Simulation summary

## Fe2SSe in P4mm, sheet, 1 layer
rev-vdW-DF2 results
formation energy: -0.38 eV per atom

## hafnium zirconium tin sulfide HfZr2SnS8 in Cm, ultrathin sheet, 1-layer
r2SCAN+D3(BJ) results
formation energy: -1.45 eV per atom

## PbSn3O4 in Pmm2
LDA results
formation energy: -1.36 eV per atom

## BaSrZrTiO6 in Pmm2
revPBE results
remark: doubtful: it includes the strain energy of another functional's geometry
formation energy: -3.00 eV per atom

## scandium vanadium germanide ScVGe4 in F222
SevenNet-0 (machine-learned potential) results
formation energy: -0.34 eV per atom

## ordered Mg0.5Zn0.5Cl2 in C2/m, ultrathin sheet, 1-layer
PET-OMat-S+D3(BJ) (machine-learned potential) results
formation energy: -1.70 eV per atom

## intermetallic MnFeCoNi in Pmm2
r2SCAN+rVV10 results
remark: doubtful: it includes the strain energy of another functional's geometry
formation energy: 0.11 eV per atom

## As3SbSe3Te3, ultrathin sheet
r2SCAN results
remark: doubtful: it includes the strain energy of another functional's geometry
formation energy: -0.02 eV per atom

## aluminum tantalum oxide AlTaO4 in C2/m
LDA results
remark: doubtful: it includes the strain energy of another functional's geometry
formation energy: -3.37 eV per atom

## gallium selenide GaSe, ultrathin sheet
PET-OMAD-S (machine-learned potential) results
formation energy: -0.54 eV per atom

## CdSiO3 in R32
r2SCAN+D3(BJ) results
remark: doubtful: it includes the strain energy of another functional's geometry
formation energy: -2.06 eV per atom
experimental value: CdSiO3 (monoclinic, P21/c): formation enthalpy = -1189 kJ/mol (298 K)

## intermetallic Pt3Zn3Sn2 in Pmm2
MACE-MPA-0 (machine-learned potential) results
formation energy: -0.29 eV per atom